CHGNet 0.3.0 (machine-learned potential) run on Ba2VCrO6 in P4/mmm finished: lowest optical phonon at the zone centre (negative if imaginary) = -251.9 cm⁻¹
DFT (PBE) run on YbNaS2 in No. 166, lattice fixed to that of NaYbSe2 finished: lowest optical phonon at the zone centre (negative if imaginary) = 71.85 cm⁻¹, mean electronic relative permittivity = 4.853, long-wavelength refractive index (mean over directions) = 2.203, birefringence (extraordinary less ordinary index) = -0.300
PET-OMat-S (machine-learned potential) run on Bi2S3, sheet, +2% biaxial strain in its plane finished: lowest optical phonon at the zone centre (negative if imaginary) = 36.75 cm⁻¹
MACE-MPA-0+D3(BJ) (machine-learned potential) run on TaAg3Sb2O9 in No. 164 finished: lowest optical phonon at the zone centre (negative if imaginary) = -133.1 cm⁻¹